DFT results

P42/mnm MoO2(100) on P63mc ZnS(10-10) [4H polytype]
functional: r²SCAN+rVV10 with HSE06 band edges
remark: this method failed a lab check: a barrier's change between two metals on one substrate
ΦBn: 2.37 eV
ΦBp: 1.07 eV

Pm-3m YB6(110) on Aea2 Si2CN4(100)
functional: r²SCAN+rVV10 with HSE06 band edges
remark: this method failed a lab check: a barrier's change between two metals on one substrate
ΦBn: 2.97 eV
ΦBp: 2.80 eV

Pm-3m MgAg(100) deposited on P2_1/m PbTi3O7(001)
functional: r²SCAN+rVV10 with HSE06 band edges
remark: this method failed a lab check: a barrier's change between two metals on one substrate
ΦBn: 0.525 eV
ΦBp: 2.76 eV

P6/mmm YB2(11-20) deposited on Fd-3m MgAl2O4(110)
functional: r²SCAN+rVV10 with HSE06 band edges
remark: this method failed a lab check: a barrier's change between two metals on one substrate
ΦBn: 2.57 eV
ΦBp: 4.70 eV

Fm-3m NiSi2(110) on F-43m InSb(110)
functional: r²SCAN+rVV10 with HSE06 band edges
remark: this method failed a lab check: a barrier's change between two metals on one substrate
ΦBn: -0.311 eV
ΦBp: 0.400 eV

Fm-3m YB12(100) deposited on Pnma La2TiO5(001)
functional: r²SCAN+rVV10 with HSE06 band edges
remark: this method failed a lab check: a barrier's change between two metals on one substrate
ΦBn: 1.25 eV
ΦBp: 3.85 eV

Mg(0001)/rock salt-structured NaF(001) interface
functional: r²SCAN+rVV10 with HSE06 band edges
ΦBn: 2.59 eV

Ru(0001)/fluorite-structured CaF2(110) interface
functional: r²SCAN+rVV10 with HSE06 band edges
ΦBn: 4.03 eV

Fd-3m LaMg2(111) deposited on R-3c LaAlO3(0001)
functional: r²SCAN+rVV10 with HSE06 band edges
remark: this method failed a lab check: a barrier's change between two metals on one substrate
ΦBn: 0.893 eV
ΦBp: 4.35 eV

Imm2 Cu2SnTe3(010) deposited on I4/m Ba2CaWO6(001), lattice match 2
functional: r²SCAN+rVV10 with HSE06 band edges
remark: this method failed a lab check: a barrier's change between two metals on one substrate
ΦBn: 1.15 eV
ΦBp: 3.10 eV

P6_3/mmc Co(0001) deposited on C222_1 BaNb2O6(001)
functional: r²SCAN+rVV10 with HSE06 band edges
remark: this method failed a lab check: a barrier's change between two metals on one substrate
ΦBn: 1.10 eV
ΦBp: 3.24 eV

Im-3m Ta(100) deposited on Fm-3m CaSe(100)
functional: r²SCAN+rVV10 with HSE06 band edges
remark: this method failed a lab check: a barrier's change between two metals on one substrate
ΦBn: 0.275 eV
ΦBp: 2.57 eV

Pbam Ru5Si3(010) deposited on I4/mmm Sr4P2O(110)
functional: r²SCAN+rVV10 with HSE06 band edges
remark: this method failed a lab check: a barrier's change between two metals on one substrate
ΦBn: 0.888 eV
ΦBp: 1.02 eV

I4/mmm ZrH2(101) deposited on Fdd2 Ba3P4(010)
functional: r²SCAN+rVV10 with HSE06 band edges
remark: this method failed a lab check: a barrier's change between two metals on one substrate
ΦBn: 0.205 eV
ΦBp: 0.865 eV

P4_2/mnm IrO2(100) deposited on Pmc2_1 AlGaN2(100) [wurtzite (11-20)]
functional: r²SCAN+rVV10 with HSE06 band edges
remark: this method failed a lab check: a barrier's change between two metals on one substrate
ΦBn: 2.22 eV
ΦBp: 2.16 eV

Pnnm CuSe2(001) deposited on Pmn2_1 Cu3PSe4(110)
functional: r²SCAN+rVV10 with HSE06 band edges
remark: this method failed a lab check: a barrier's change between two metals on one substrate
ΦBn: 0.704 eV
ΦBp: 0.368 eV

P6/mmm SrPd5(10-10) on Fm-3m CaO(100)
functional: r²SCAN+rVV10 with HSE06 band edges
remark: this method failed a lab check: a barrier's change between two metals on one substrate
ΦBn: 3.32 eV
ΦBp: 2.00 eV

Pm-3m Ni3Si(110) deposited on Fm-3m ZrO2(110)
functional: r²SCAN+rVV10 with HSE06 band edges
remark: this method failed a lab check: a barrier's change between two metals on one substrate
ΦBn: 1.61 eV
ΦBp: 3.38 eV

Na/AlAs(110) interface
functional: r²SCAN with HSE06 band edges
remark: this method failed a lab check: a barrier's change between two contacts on one III–V crystal; this method failed a lab check: a barrier's change between two nitrides or other such compounds on Si or Ge
ΦBn: 0.736 eV
ΦBp: 1.26 eV

P-62m Pd2Si(0001) deposited on P2_1/c TlAsS2(10-1)
functional: r²SCAN+rVV10 with HSE06 band edges
remark: this method failed a lab check: a barrier's change between two metals on one substrate
ΦBn: 0.885 eV
ΦBp: 1.27 eV

P6_3/mmc Ta3AlC2(0001) deposited on P-4m2 InGaAs2(100) [zincblende (110)]
functional: r²SCAN+rVV10 with HSE06 band edges
remark: this method failed a lab check: a barrier's change between two metals on one substrate
ΦBn: -0.236 eV
ΦBp: 0.795 eV

Fm-3m TaC(100) deposited on I-42d CuAlTe2(001)
functional: r²SCAN+rVV10 with HSE06 band edges
remark: this method failed a lab check: a barrier's change between two metals on one substrate
ΦBn: 1.11 eV
ΦBp: 1.00 eV

NbSi2 on BAs(110)
functional: r²SCAN with HSE06 band edges
remark: this method failed a lab check: a barrier's change between two contacts on one III–V crystal; this method failed a lab check: a barrier's change between two nitrides or other such compounds on Si or Ge
ΦBn: 1.15 eV
ΦBp: 0.606 eV

Fm-3m Ca(110) on Aea2 Si2CN4(100)
functional: r²SCAN+rVV10 with HSE06 band edges
remark: this method failed a lab check: a barrier's change between two metals on one substrate
ΦBn: 1.58 eV
ΦBp: 4.19 eV